First-principles data

amorphous Al2O3 with 7.2 OH per nm², reaction O-H* + MoCl5 → O-MoCl4* + HCl at a full inhibitor layer of FC6H4NH2 (bound by FC6H4NH2 + OH* → C6H5NF* + H2O; 3.6 per nm²), 1.11 nm² cell, gas at 10 Pa; transition-state theory on rev-vdW-DF2//r²SCAN+rVV10 (remark: not checked against measurements; from a constrained structure, not a true saddle; one patch of a glass that a learned potential made; the adsorbed precursor is ionized, so this holds only at about one per cell; the slab has a lower form; with estimated vibrations); log10 of the first-order rate constant for reaction of the adsorbed species, in s⁻¹, at 400 °C: -1.1
a-Si3N4 with 4.3 NH2/nm² and 4.3 NH/nm², reaction Ru(tmm)(CO)3 → Ru(tmm)(CO)2* + CO (Ru(tmm)(CO)3 = tricarbonyl(trimethylenemethane)ruthenium) at a full inhibitor layer of octylphosphonic acid (bound by OctPO3H2 + NH2* → PC8H18O3* + NH3; 4.3 per nm²), less one molecule per cell,, 1.16 nm² cell, gas at 10 Pa; transition-state theory on HSE06-D3(BJ)//r²SCAN+rVV10 (remark: not checked against measurements; a lower path may exist; a structure isn't fully relaxed; energies may be too low, as the slab itself rearranged; from a constrained structure, not a true saddle; its edge-sharing tetrahedra may be unusually reactive; one patch of a glass that a learned potential made; the reference layer relaxed to a lower form; the slab has a lower form; with estimated vibrations); log10 of the first-order rate constant for reaction of the adsorbed species, in s⁻¹, at 250 °C: -53.2
bare tungsten(110), tetrakis(dimethylamido)molybdenum adsorbed on a full inhibitor layer of butanethiol (bound by BuSH → C4H9S* + ½ H2; 6.1 per nm²), less one molecule per cell,, 1.48 nm² cell, gas at 10 Pa; transition-state theory on r²SCAN+rVV10 (remark: not checked against measurements; the reference layer relaxed to a lower form; with estimated vibrations); log10 θ_eq of the intact molecule at 250 °C, neglecting reactions: -10.1
a-SiO2 with a surface OH coverage of 4.1 per nm², HfCl4 adsorbed on a full inhibitor layer of phenylphosphonic acid (bound by PhPO3H2 + OH* → PC6H6O3* + H2O; 3.4 per nm²), 1.45 nm² cell, gas at 10 Pa; transition-state theory on HSE06-D3(BJ)//r²SCAN+rVV10 (remark: not checked against measurements; one patch of a glass that a learned potential made; the slab has a lower form; with estimated vibrations); log10 θ_eq of the intact molecule at 250 °C, neglecting reactions: 0.0